DFT results

crystal & space group & method & result \\
\hline
RbNaTe & Pnma & r2SCAN+rVV10 & phonon-screened binding energy E$_b$ of the lowest-energy exciton 0.0897 eV; radius of the lowest excitonic state with phonon screening 12.8 Å; upper phonon energy cutoff capturing nine-tenths of the lattice contribution to screening 22 meV; relative lowering of the ground-state exciton binding energy by lattice polarization 40 %; direct-exciton binding energy E$_b$ divided by the energy ħω of the highest polar modes 4.03 \\
ordered Na$_{0.5}$Li$_{1.5}$S & #11 & r2SCAN+rVV10 & phonon-screened binding energy E$_b$ of the lowest-energy exciton 0.0791 eV; radius of the lowest excitonic state with phonon screening 9.2 Å; relative lowering of the ground-state exciton binding energy by lattice polarization 66 %; upper phonon energy cutoff capturing nine-tenths of the lattice contribution to screening 59 meV \\
In1 Na1 S2 & #122 & r2SCAN & phonon-screened binding energy E$_b$ of the lowest-energy exciton 0.0946 eV; radius of the lowest excitonic state with phonon screening 11.3 Å; upper phonon energy cutoff capturing nine-tenths of the lattice contribution to screening 45 meV; relative lowering of the ground-state exciton binding energy by lattice polarization 43 %; direct-exciton binding energy E$_b$ divided by the energy ħω of the highest polar modes 2.12 \\
rock-salt thallous iodide & - & r2SCAN+rVV10 & phonon-screened binding energy E$_b$ of the lowest-energy exciton 0.0314 eV; radius of the lowest excitonic state with phonon screening 20.1 Å; upper phonon energy cutoff capturing nine-tenths of the lattice contribution to screening 12 meV; relative lowering of the ground-state exciton binding energy by lattice polarization 55 %; direct-exciton binding energy E$_b$ divided by the energy ħω of the highest polar modes 2.72 \\
2H-PbI2 & P-3m1 & r2SCAN+rVV10 & phonon-screened binding energy E$_b$ of the lowest-energy exciton 0.0546 eV; radius of the lowest excitonic state with phonon screening 12.7 Å; upper phonon energy cutoff capturing nine-tenths of the lattice contribution to screening 15 meV; relative lowering of the ground-state exciton binding energy by lattice polarization 50 %; direct-exciton binding energy E$_b$ divided by the energy ħω of the highest polar modes 3.59 \\
Ba2 Se3 Zn1 & #62 & r2SCAN+rVV10 & phonon-screened binding energy E$_b$ of the lowest-energy exciton 0.0610 eV; radius of the lowest excitonic state with phonon screening 11.4 Å; upper phonon energy cutoff capturing nine-tenths of the lattice contribution to screening 28 meV; relative lowering of the ground-state exciton binding energy by lattice polarization 51 %; direct-exciton binding energy E$_b$ divided by the energy ħω of the highest polar modes 2.17 \\